DFT results

We ran r2SCAN on r2SCAN+rVV10 geometries on one CH4 molecule in amorphous C96H54 (a-C:H, [H] = 36 at.%) (lowest-energy site in one cell, centered 2.32 Å from the nearest atom of the pristine glass, shortest H–H contact 1.84 Å) (remark: not checked against measurements; the glass is a bond-switching model) and found that its solution energy (from the free gas, negative if bound) is 0.69 eV.

When an O atom (bonded to 4 In; 2.99 Å from the defect) at an O vacancy (charge 0; the missing O was bonded to 3 In and 1 Zn; nearest metals Zn at 1.9 Å, In at 2.0 Å, In at 2.1 Å, In at 2.3 Å and In at 3.7 Å) in a-InGaZnO (In:Ga:Zn = 4:1:1) is calculated with r2SCAN (remark: such values missed their lab check; a learned potential made the glass; it may ionize in a larger cell), the quadrupole coupling C_Q of ¹⁷O is 1.46 MHz and the field-gradient asymmetry η is 0.78.

We ran ωB97M-V//ωB97X-D3(BJ) on the gas-phase dissociative ionization e⁻ + Mo(EtCp)(CO)2 → Mo(CO)2⁺ + EtCp + 2 e⁻ (remark: not checked against measurements) and found that its thermochemical threshold energy at 0 K is 11.11 eV.

When the reaction MoCl5 → MoCl4* + Cl* at a full inhibitor layer of pinacolborane (bound by HBpin → BC6H12O2* + ½ H2; 2.6 per nm²) on clean Mo(110) surface (A = 1.54 nm², P = 10 Pa) is calculated with transition-state theory on optB88-vdW//r2SCAN+rVV10 (remark: not checked against measurements; an unconfirmed saddle; each molecule is taken to wait as the bound ion; the adsorbed precursor is ionized, so this holds only at about one per cell; with estimated vibrations), the Arrhenius activation energy of the reaction from the adsorbed state (400 °C) is 1.71 eV, the log10 of the rate constant of the reaction from the adsorbed state in s⁻¹ (400 °C) is -0.8 and the log10 of the forward rate per site in s⁻¹, ignoring the reverse reaction (400 °C) is -0.8.